First-principles data

Within DFT-PBEsol, Os$_{2}$PO$_{5}$ (I4$_{1}$/amd) is found to have a volume of 11.5 Å³ per atom. W$_{3}$ReO$_{12}$ (I4mm) was studied in DFT-r2SCAN, where its volume equals 13.8 Å³ per atom. Cr$_{2}$Ru$_{3}$Rh$_{3}$Zn$_{4}$ (Pmmm) was studied in MACE-MPA-0 (machine-learned potential), where its volume equals 13.6 Å³ per atom. Within PET-OMat-S (machine-learned potential), NbTa$_{8}$ (I4/mmm) is found to have a volume of 18.3 Å³ per atom. Within GFN1-xTB (tight binding), Cu$_{8}$Ga (I4/mmm) (uniaxial strain ε = +2% along [001]) is found to have a volume of 14.6 Å³ per atom. CCl$_{2}$F$_{3}$I (Cmce) was studied in r²SCAN+D3(BJ), where its volume equals 21.0 Å³ per atom. BaPdSn2 (C2/c) was studied in DFT-PBEsol, where its volume equals 27.1 Å³ per atom. Within DFT-r2SCAN, GaSe$_{2}$ (P1) is found to have a volume of 26.0 Å³ per atom.